Calculated properties

rev-vdW-DF2 gives the band of the antisymmetric deformation of CH3 bonded to C (mixed with the scissor of CH2 bonded to C and N; 4 modes per cell) at the reacting site after the step O-H* + SiMe3(NEt2) → O-SiMe2(NEt2)* + CH4 on Q³ α-cristobalite SiO₂(101) surface (4.9 SiOH nm⁻²) (supercell cross-section 1.6 nm²) (remark: not checked against measurements; the product may have lower forms) an IR band intensity per simulation cell (electric field along the surface normal) of 5.4 km/mol.